Computed values

When Ag₂FeCuP₂O₈ (P4̄) (-1.5% uniaxial strain parallel to [001]) is calculated with optPBE-vdW, the maximum site-projected spin moment is 3.668 Bohr magnetons.